DFT results

α-cristobalite SiO₂(101) slab with single (Q3) silanols at a coverage of 4.9 nm⁻², surface O atom (bonded to 2 Si; 2.9 Å below the surface's top heavy atom; one of 8 alike); PBEsol ΔSCF on r2SCAN+rVV10 geometries (remark: its lab check passed, but had no case like this); O 1s CEBE (vs. vacuum, calibrated to one measured line) 537.95 eV
hydroxylated monoclinic HfO₂(-111) surface (2.3 terminal OH/nm², 2.3 bridging OH/nm²), surface O atom (bonded to H and 2 Hf, and to Si of the adsorbate; 0.2 Å below the adsorbate-free surface's top heavy atom) beside intact adsorbed trisilylamine, coverage 0.76 per nm²; HSE06 ΔSCF on r2SCAN+rVV10 geometries (remark: its lab check passed, but had no case like this); BE(O 1s) relative to E_vac of the surface prior to adsorption (single-line experimental calibration) 537.31 eV; XPS chemical shift of O 1s from the substrate component 2.12 eV